Calculations on gaseous SnCp2 (name: bis(cyclopentadienyl)tin) with ωB97M-V//ωB97X-D3(BJ) yield a Sn 5p AO contribution to the excess-electron MO (rearranged anion) of 89 %, a C 2p AO contribution to the excess-electron MO (rearranged anion) of 9 % and a spatial extent (rms radius) of the excess-electron orbital in the anion at its rearranged geometry of 2.2 Å.

Calculations on gaseous SnMe3(O2CH) (name: (formato)trimethyltin) with ωB97M-V//ωB97X-D3(BJ) yield a Sn 5p AO contribution to the excess-electron MO (rearranged anion) of 41 %, a Sn 5s AO contribution to the excess-electron MO (rearranged anion) of 21 %, a C 2p AO contribution to the excess-electron MO (rearranged anion) of 15 %, an O 2p AO contribution to the excess-electron MO (rearranged anion) of 10 %, a H 1s AO contribution to the excess-electron MO (rearranged anion) of 6 % and a spatial extent (rms radius) of the excess-electron orbital in the anion at its rearranged geometry of 2.1 Å.